* CsK2AgS2 (Pnnm): r2SCAN+rVV10 number of electrons in occupied 3p states per S atom 5.3, normalized first moment of the occupied S 3p projected density of states about the VBM -0.96 eV
* PtCoGe (P2_1/m, no. 11): r2SCAN meta-GGA number of electrons in occupied 3d states per Co atom 7.8, occupied Co 3d band centre relative to EF -2.29 eV, number of electrons in occupied 5d states per Pt atom 9.0, occupied Pt 5d band centre relative to EF -3.83 eV, number of electrons in occupied 4s states per Ge atom 1.5, occupied Ge 4s band centre relative to EF -9.69 eV
* Zn3Ag6Mg2 (C2/m, no. 12): r2SCAN meta-GGA absorptive part of the interband relative permittivity at 0.5 eV 79, absorptive part of the interband relative permittivity at 0.75 eV 51, absorptive part of the interband relative permittivity at 1 eV 28, absorptive part of the interband relative permittivity at 1.25 eV 17, absorptive part of the interband relative permittivity at 1.5 eV 14, absorptive part of the interband relative permittivity at 2 eV 11
* SnInAgY (Pmmm, no. 47): r2SCAN meta-GGA maximum ρλ over the transport axes 17.8 ×10⁻¹⁶ Ω m²